First-principles data

K adatom on a free-standing 1H-MoS2 monolayer with two neighbouring V_S2 column vacancies, top and bottom S missing in each was studied in HSE06+rVV10 on r2SCAN+rVV10 geometries (remark: not checked against measurements), where its barrier to pass through the sheet from where it lands equals 4.79 eV.